{"compound": "Sn3Mg3Se5Te", "space_group": "P3m1", "method": "CAM-B3LYP", "calculated E_gap [eV]": 3.2}
{"compound": "Bi6O8S", "space_group": "#148", "method": "DD-r²SCANH", "calculated E_gap [eV]": 3.2}